amorphous HfO2 with 6.7 OH per nm², band of the bend of OH bonded to two Hf (mixed with the antisymmetric Hf-O stretch of O bonded to two Hf; the 4th highest in wavenumber of 6 such; 5 modes per cell) at the reacting site before the step O-H* + O-HfCl3* → (O)2HfCl2* + HCl (earlier: HfCl4 binds at O-H and loses Cl as HCl), 1.2 nm² cell
functional: r2SCAN+rVV10
remark: not checked against measurements; one small patch, and a learned potential made the glass
I_IR per cell (E ⊥ surface): 130 km/mol

reaction W(CH3)* → W* + CH3* on Si-terminated tetragonal WSi2(112) precovered with 14.5 Si per nm², supercell area of 1.24 nm²
functional: r2SCAN+rVV10//rev-vdW-DF2
remark: the same calculation in rev-vdW-DF2 missed its lab check on clean surfaces' barriers; the search may have missed a lower arrangement of the layer
transition-state energy relative to that on the clean surface, both referenced to the gas phase: 0.44 eV

layered hexagonal AlN (layers constrained to be planar) co-doped with 2.08% Ti on the cation sublattice and 2.08% C on the anion sublattice, stress-free, Al47TiCN47 SQS supercell, one configuration
functional: DFT (LDA)
remark: not checked against measurements
ΔE vs. wurtzite (B4): 168.9 meV per formula unit

2×1 reconstruction of Ge(100) with one H at each end of every dimer, ordered monolayer of the alkene C8H3F5 (Ge-H* + R-CH=CH2 → Ge-CH2CH2R*, R = pentafluorophenyl), Γ = 3.13 molecules nm⁻², 2/cell
functional: rev-vdW-DF2
remark: this kind of calculation missed its lab check; such tilts were far too large
average cant angle of the tails, measured from the surface normal: 33 °

gallium nitride (GaN), O–H complex (O_N–H_i), M_tot = 0 μ_B at q = +2, M_tot = 1 μ_B at q = +1, metastable state at q = +2
functional: HSE06 + one-dimensional multiphonon theory
remark: one charge is never the lowest (negative U); the pair isn't bound at some charges; from an extrapolated curve; such values missed their lab check badly, and real capture can be far faster
direct MPE electron capture cross section at 150 K (initial charge +2): 5.3e-14 cm²

α-alumina [R-3c, no. 167], Ni at an interstitial site (Ni_i), spin state with total moment 1 μB for defect charge -1 and 0 μB for defect charge -2
functional: DFT (r2SCAN)
remark: one charge is never the lowest (negative U)
total mass-weighted distortion ΔQ (-1/-2): 4.43 amu^½ Å
largest atom displacement on changing charge state, -1/-2: 0.67 Å

Sn at the coincidence interface of Rh(111) with N-terminated TiN(111), one solute atom per 1.00 nm², matched at 16:13 surface cells, rotated by 13.9°, TiN strained by -0.4% and -0.4%
functional: DFT (r2SCAN)
remark: not checked against measurements; an idealized interface, with no sites tried inside the TiN; the host has moments that may be an artifact
E_seg^FS, solute from a bulk substitutional site in Rh to the TiN fracture surface (negative = binding): -1.03 eV

amorphous InGaZnO4 of low density (4.75 g/cm³), mean spectrum of 64 random O atoms, defect-free, 1 eV broadening, energy scale calibrated to ZnO's measured peak
functional: r2SCAN with half a core hole
remark: such values missed their lab check; a learned potential made the glass
X-ray absorption onset E_onset at the O K edge (0.25 Mb criterion): 531.72 eV
O K-edge XAS centroid (528–548 eV): 538.84 eV
energy of the absorption maximum in the single-peaked O K-edge spectrum: 536.4 eV

CH2OH adsorbed on Rh(111) precovered with 2.5 Me-amd per nm², 1.57 nm² cell, Me-amd: N,N'-dimethylacetamidinate
functional: RPBE//rev-vdW-DF2
remark: the same calculation in rev-vdW-DF2 missed its lab check on clean surfaces; the clean surface's cell may differ in width
coverage-induced change in adsorption energy from the clean surface (positive if weaker): 0.34 eV

zinc oxide (ZnO), Ag–vacancy complex (Ag_Zn–V_Zn), charge -2, spin 1/2, about Cs symmetry, nucleus: O with 3 Zn at 1.92 to 1.97 Å and 1 Ag at 2.07 Å, 2.07 Å from the atom with the most spin
functional: r2SCAN on HSE06 geometries
electric quadrupole interaction constant eQV_zz/h of O-17: -0.93 MHz
Voronoi atomic spin population ρ: 0.083 electrons

attack of H3PO4(aq) that breaks the Si–N bond of SiF3-NHSiH3 (a cluster representing silicon nitride), microsolvated by 2 extra waters, 1 mol/L etchant, associative route
functional: PBE0-D3(BJ)/SMD//B3LYP-D4
remark: this method missed its lab check; no saddle was found, so a constrained structure stands in for it
ΔG(separated reactants → Si-N cleavage TS3) at 25 °C: 16.1 kJ mol⁻¹

β-Si3N4 [P63/m], C on Si's site next to Ge on Si's site, charge -1, spin 1/2, about C1 symmetry, nucleus: N with 2 Si at 1.63 Å, 2.45 Å from the atom with the most spin
functional: hybrid DFT (HSE06)
principal component of A(¹⁴N) with the smallest absolute value: 16.2 MHz
nitrogen-14 hyperfine interaction tensor eigenvalue with the middle absolute value: 16.3 MHz
¹⁴N hyperfine A-tensor eigenvalue with the largest absolute value: 20.5 MHz
core-polarization correction to the ¹⁴N Fermi-contact hyperfine coupling: -0.86 MHz

tellurobismuthite (bismuth telluride), N at an interstitial site (N_i)
functional: r2SCAN+rVV10 with HSE06 band edges
remark: a lower state may be missing; this method missed its lab check
highest stable charge q: 0.00 e
lowest thermodynamically stable charge state: -1 e

α-cristobalite SiO2(101) with 4.9 OCH3 per nm², etch step (*O)3Si(OCH3) + HF(g) + NH3(g) → (*O)2SiF(OCH3) + *OH + NH3(g) (HF breaking the Si-O back bond, with NH3 as the proton's relay), 1.63 nm² cell
functional: r2SCAN+rVV10
product Si-F bond length (new bond): 1.60 Å
product O-H bond length (new bond): 0.96 Å

adsorbed AlI3 on CoAl(110) (mixed Al/Co termination, I precoverage 3.3 nm⁻²), supercell area of 0.91 nm²
functional: rev-vdW-DF2
shortest Al–Co bond length between adsorbate and surface: 2.27 Å
nearest-neighbour distance from adsorbate Al to surface Al: 3.03 Å
shortest I–Co bond length between adsorbate and surface: 2.62 Å
shortest I–Al bond length between adsorbate and surface: 3.00 Å
longest aluminum-iodine bond length in the adsorbate: 3.00 Å

SiH3(NMe2) adsorbed on AlN(0001), with three F for every four top Al atoms, adsorbed as the whole molecule, 1.00 per square nanometre
functional: r2SCAN+rVV10
remark: the slab has an unscreened polarization field; a bond of the surface opens
shortest bond from adsorbate N to surface Al: 2.07 Å
maximum change in Si–N bond length upon adsorption: 0.116 Å
maximum change in C–N bond length upon adsorption: 0.077 Å
maximum change in Si–H bond length upon adsorption: 0.048 Å